Task: estimate the ωB97M-V//ωB97X-D3(BJ) result for gaseous CrMe (name: methylchromium).
Answer: Cr 4s share of the orbital emptied by vertical ionization 56 %, Cr 3d share of the orbital emptied by vertical ionization 32 %, C 2p share of the orbital emptied by vertical ionization 8 % and root-mean-square radius of the orbital emptied by vertical ionization 1.6 Å

Task: estimate the ωB97M-V//ωB97X-D3(BJ) result for gaseous CrF (name: chromium monofluoride).
Answer: Cr 4s share of the orbital emptied by vertical ionization 59 %, Cr 3d share of the orbital emptied by vertical ionization 33 %, share of the orbital emptied by vertical ionization that lies outside the free atoms' occupied shells 6 % and root-mean-square radius of the orbital emptied by vertical ionization 1.6 Å